Calculated properties

Q: What does r2SCAN+rVV10 give for an unsupported (101) nanosheet comprising 8 cationic layers of orthorhombic Pca21-HfO2 (polar axis c, with 1 × (3 O replaced by 2 N) on each face per 36 Å² cell, faces named by its polarization as cut) (remark: not checked against measurements; the film left that phase as it relaxed, and what it became depends on the search)?
A: The mean nearest-neighbor cation–anion distance in cation layer 7 from the polarization's positive face is 2.139 Å and the mean nearest-neighbor cation–anion distance in cation layer 8 from the polarization's positive face is 2.049 Å.

Q: What does r2SCAN+rVV10 give for a free-standing (101) film of 8 cation layers cut from polar orthorhombic (Pca21) ZrO2 (polar axis c, in-plane lattice relaxed, with areas as cut, bare, faces named by its polarization as cut) (remark: not checked against measurements; the film left that phase as it relaxed, and what it became depends on the search)?
A: The mean nearest-neighbor cation–anion distance in cation layer 7 from the polarization's positive face is 2.127 Å and the mean nearest-neighbor cation–anion distance in cation layer 8 from the polarization's positive face is 2.130 Å.

Q: What does r2SCAN+rVV10 give for an M-phase (P21/c) Hf0.5Zr0.5O2 (110) film with 8 layers of metal ions and vacuum on both sides (Hf and Zr occupying alternate planes, -1.5% equibiaxial strain, adsorbate-free) (remark: not checked against measurements)?
A: The bond length averaged over cation layer 7 counting inward from the surface with the higher vacuum level E_vac is 2.120 Å and the bond length averaged over cation layer 8 counting inward from the surface with the higher vacuum level E_vac is 2.061 Å.

Q: What does r2SCAN+rVV10 give for a free-standing (100) film of 8 cation layers cut from rock salt (Fm-3m) MgO (2×2 cell, with 2 HCl taken up on each face per 35 Å² cell) (remark: not checked against measurements; sensitive to the arrangement of H)?
A: The bond length averaged over cation layer 7 counting inward from the surface with the higher vacuum level E_vac is 2.090 Å and the bond length averaged over cation layer 8 counting inward from the surface with the higher vacuum level E_vac is 2.132 Å.

Q: What does r2SCAN+rVV10 give for a free-standing (010) film of 12 cation layers cut from θ (C2/m) Al2O3 (indexed on a 11.8 × 2.9 × 5.6 Å cell, bare) (remark: not checked against measurements)?
A: The bond length averaged over cation layer 7 counting inward from the surface with the higher vacuum level E_vac is 1.850 Å, the bond length averaged over cation layer 8 counting inward from the surface with the higher vacuum level E_vac is 1.850 Å, the bond length averaged over cation layer 9 counting inward from the surface with the higher vacuum level E_vac is 1.850 Å, the bond length averaged over cation layer 10 counting inward from the surface with the higher vacuum level E_vac is 1.848 Å, the bond length averaged over cation layer 11 counting inward from the surface with the higher vacuum level E_vac is 1.811 Å and the bond length averaged over cation layer 12 counting inward from the surface with the higher vacuum level E_vac is 1.764 Å.